formula	method	length of the C–C bond in the adsorbed state [Å]
CH3CH2CH3 adsorbed on Co/Si-terminated CoSi2(110)	rev-vdW-DF2	1.52